First-principles data

When tetragonal Hf$_3$SiO$_8$ (space group I$\bar{4}$2m) is calculated with vdW-DF, the enthalpy of formation is -3.47 eV/atom.
When cubic LiPtSn (space group F$\bar{4}$3m) is calculated with MACE-MPA-0 (machine-learned potential) (remark: without LO-TO splitting), the ω$_{max}$(Γ) is 288 cm^-1.
We ran LDA on trigonal InGa$_3$N$_3$Sb (space group P3m1) (remark: doubtful: it includes the strain energy of another functional's geometry) and found that its enthalpy of formation is -0.21 eV/atom.
When orthorhombic TaV$_2$Ni$_6$Hg$_3$ (space group Cmmm) is calculated with r2SCAN, the calculated VBM–CBM gap is 0.00 eV.
We ran r2SCAN on MgIn7La4Pt2Li2 (space group P1) (-0.5% biaxial strain in the (001) plane) and found that its longest Li bond length in the first coordination shell is 3.392 angstrom and its strain perpendicular to the (001) plane is 0.418 %.
We ran mBEEF on La2Y2Ge2O (space group I4/mmm) and found that its DOS near E$_F$ (about ±0.2 eV) is 0.953 states/eV per atom.
We ran r2SCAN on hexagonal Ba$_3$As$_2$N (space group P$\bar{6}$2m) and found that its theoretical density is 5.184 g/cm³, its mean nearest-neighbour distance is 2.576 angstrom, its lattice parameter along the a axis is 8.189 angstrom, its length of lattice vector c is 6.353 angstrom and its average first-shell bond length around the N site is 1.563 angstrom.
We ran HSE06 on In2Al6N4Sb3As (space group Cm) (on the lattice of Ga2Al6N4Sb3As) and found that its DOS near E$_F$ (about ±0.4 eV) is 0.172 states/eV per atom.
We ran HSEsol on orthorhombic Mn$_2$Co$_3$NiAu$_2$N (space group Fmm2) ((001) biaxial strain, ε = -2.25%) and found that its largest local magnetic moment (spin contribution) is 3.583 μB.
We ran r2SCAN on tetragonal Hf$_5$N$_4$ (space group I4/m) and found that its lattice parameter along the a axis is 7.093 angstrom, its length of lattice vector c is 4.559 angstrom, its theoretical density is 13.73 g/cm³ and its mean nearest-neighbour distance is 2.197 angstrom.
When cubic Be$_3$HgS$_4$ (space group P$\bar{4}$3m) (constrained to the Be$_3$HgSe$_4$ lattice) is calculated with r2SCAN, the incompressibility is 42 GPa.
We ran PBEsol on tetragonal MoSn$_4$ (space group I$\bar{4}$2m) and found that its theoretical density is 8.083 g/cm³, its mean nearest-neighbour distance is 2.751 angstrom, its lattice parameter along the a axis is 5.893 angstrom, its length of lattice vector c is 6.754 angstrom and its Mo-site bond length averaged over the 8 nearest neighbours is 2.781 angstrom.
We ran PBEsol+SOC on hexagonal TiCoGe (space group P$\bar{6}$2m) and found that its calculated VBM–CBM gap is 0.00 eV.
When In5Te6 (space group C2/m) is calculated with PBEsol, the enthalpy of formation is -0.28 eV/atom.
We ran PBEsol on Mg2MoSe5 (space group Cmcm) (at 15 GPa) and found that its power reflection coefficient at 589 nm is 52.53 %, its extinction coefficient k at 589 nm is 2.997, its RI at 193 nm is 1.994 and its extinction coefficient k at 193 nm is 2.060.
We ran LAK on BaSc2Te4O12 (space group P-1) and found that its strong-absorption edge at α = 10 × 10⁴ cm⁻¹ is 4.320 eV, its power reflection coefficient at 589 nm is 11.14 %, its RI at 589 nm is 2.002, its extinction coefficient k at 589 nm is 0.000, its RI at 193 nm is 2.326 and its extinction coefficient k at 193 nm is 1.107.